DFT results

Crystal, Symmetry, Case, Method, Remark, Result
acetone adsorbed on amorphous HfO2 with 6.7 OH per nm², -, "coverage 0.84 per nm², intact", RPBE-D3//r²SCAN+rVV10, "not checked against measurements; one small patch, and a learned potential made the glass; a bond of the surface opens", binding energy to the surface (negative if bound) -0.67 eV
polar o-phase of Hf0.5Zr0.5O2 (Pca2₁), -, "(111) thin film under 0% biaxial strain, one quasirandom Hf16Zr16O64 supercell", DFT (r2SCAN), not checked against measurements, calculated electronic band gap 4.58 eV
gas-phase dissociative ionization e⁻ + TaCl5(py) → TaCl4(py)⁺ + Cl + 2 e⁻, -, py: pyridine, r²SCAN-D4//ωB97X-D3(BJ), not checked against measurements, thermochemical threshold at 0 K 10.15 eV
"amorphous Si2N2O with surface coverages of 1.7 nm⁻² for NH2, 3.4 nm⁻² for OH and 3.4 nm⁻² for NH", -, "reaction N-H* + SiHCl3 → N-SiHCl2* + HCl, 1.18 nm² supercell, gas pressure 10 Pa", transition-state theory on rev-vdW-DF2//r²SCAN+rVV10, this method missed its lab check on sticking probabilities; includes a surface proton's move; its edge-sharing tetrahedra may be unusually reactive; one patch of a glass that a learned potential made; the slab has a lower form; with estimated vibrations, decadic logarithm of the rate coefficient in s⁻¹ for reaction out of the adsorbed state at 250 °C 8.7
hcp Ru, P63/mmc, "Al on Ru's site next to a vacancy of Ru, in the lowest form on its migration path", DFT-PBEsol, a rival form or path lies close; this method missed its lab check, relaxation volume ΔV_rel -3.2 Å³
bare Si(100) slab with p(2×2) dimer buckling, -, "N atom (bonded to 2 C and Si, and to Si of the surface) of intact adsorbed SiH3(NMe2), at a coverage of 0.85/nm²", HSE06 ΔSCF on r²SCAN+rVV10 geometries, "its lab check passed, but had no case like this; at best metastable, as a reacted form is lower", "N 1s binding energy (referenced to the vacuum level of the adsorbate-free surface, calibrated to one measured line) 405.17 eV"
amorphous InGaZnO4 of low density (4.75 g/cm³), -, "O atom (bonded to 1 Ga and 3 Zn; to 1 Ga and 2 Zn without the defect; 2.44 Å from the defect) at an O vacancy holding one H (charge +1; as H on metal; the missing O was bonded to 2 Ga and 1 Zn; nearest metals Zn at 2.0 Å, Ga at 2.5 Å, Ga at 3.3 Å, In at 3.6 Å and In at 3.7 Å)", DFT (r2SCAN), such values missed their lab check; a learned potential made the glass; includes a lasting rearrangement of the glass, NQCC C_Q for ¹⁷O 3.16 MHz; electric-field-gradient (EFG) asymmetry η 0.64
gas-phase reaction MoOF4 + SiCl(OSiH3)3 → MoOClF3 + SiF(OSiH3)3, -, second reactant: a molecular model of a chloride; surface modeled: silica, ωB97X-D3(BJ), -, r_Mo–Cl (new bond in product 1) 2.26 Å; Mayer's bond order for the new molybdenum-chlorine bond in the first-listed product 1.08; Hirshfeld charge of Mo in the first product 1.05 e; length of the new silicon–fluorine bond in the second reaction product 1.58 Å; Mayer bond order of the second product's new silicon–fluorine bond 1.22; Hirshfeld charge of the reaction-site Si atom in the second product 0.63 e
α-cristobalite SiO2(101) slab with single (Q3) silanols at a coverage of 4.9 nm⁻², -, "N atom (in a molecule with no bond to the surface; bonded to H and 2 C; accepting an H bond from O) of intact adsorbed HNMe2, at a coverage of 0.61/nm²", r²SCAN+rVV10, -, "d_N-H 1.02 Å; d_N-C 1.46 Å; H···A distance as acceptor A in O–H···A 1.49 Å; height along the surface normal, measured from the adsorbate-free slab's topmost heavy atom 1.3 Å"
the gas-phase dissociative ionization e⁻ + ZnEt(OSiH3) → ZnEt⁺ + SiH3O + 2 e⁻, -, -, r²SCAN-D4//ωB97X-D3(BJ), not checked against measurements, thermochemical threshold at 0 K 11.52 eV
Ge(111):H (1 H per top Ge), -, "etch step (*Ge)GeF3 + HF(g) → *GeH + GeF4(g) (HF breaking the last Ge-Ge back bond; once the site has reacted with 2 HF), 1.25 nm² surface cell", rev-vdW-DF2//r²SCAN+rVV10, r2SCAN+rVV10 missed its lab check on barriers; a barrierless path may exist; other bonds change too, energy barrier from the adsorbed reactants to the transition state 1.94 eV; barrier height relative to the separated reactants 1.57 eV
WAl5(10-11) surface, "P6322, hexagonal", outer planes as cut: Al/W/Al/Al at depths of 0.0/0.3/0.6/1.0 Å, rev-vdW-DF2, not checked against measurements, γ_surf (at mid-range chemical potentials) 2.11 J m⁻²; γ_surf (Al-poor limit) 2.12 J m⁻²; γ_surf (Al-rich limit) 2.10 J m⁻²